First-principles data

Calculations on Sr7In3O2 (Cmmm) with r2SCAN (remark: the magnetic order is undecided) yield a total magnetic moment per atom of 0.02 μB/atom.
With r2SCAN+rVV10 with HSE06 band edges, we obtain for hexagonal BN(0001) covered by chalcopyrite CuBS2(103) an E_v(CuBS2) - E_v(BN) of 0.914 eV and an E_c(CuBS2) - E_c(BN) of -1.87 eV.
Calculations on a cubic NaBr(100)/rhombohedral Cs2O(10-14) stack, fit 2 with r2SCAN+rVV10 yield a work of separation W_sep of 0.375 J/m^2, a minimum distance across the interface d_min of 2.35 Å and an interfacial dipole of 2.54 eV.
With r2SCAN+rVV10, we obtain for Fm-3m LiF(100) on Pm-3m CsHgF3(100) a work of separation W_sep of 0.405 J/m^2, a minimum distance across the interface d_min of 2.07 Å and an interfacial dipole of 0.287 eV.
With r2SCAN+rVV10, we obtain for a fcc Al(100)/rhombohedral ZrCl2(0001) stack, fit 2 a minimum distance across the interface d_min of 3.76 Å and an interfacial dipole of 0.286 eV.
Calculations on cubic TiNiSn(110) covered by cubic NaBr(110), fit 2 with r2SCAN+rVV10 with HSE06 band edges yield an E_v(NaBr) - E_v(TiNiSn) of -3.94 eV and an E_c(NaBr) - E_c(TiNiSn) of 0.803 eV.
Calculations on a cubic RbF(100)/hexagonal Si3N4(10-10) stack with r2SCAN+rVV10 yield a work of separation W_sep of 1.47 J/m^2, a minimum distance across the interface d_min of 1.69 Å and an interfacial dipole of -3.98 eV.
Calculations on the 2D heterostructure InSe/In2Se3-tet with r2SCAN+rVV10 yield an interlayer adhesion energy of 11.5 meV Å⁻², a separation between the two sheets of 3.51 Å and an interfacial dipole of 0.00946 eV.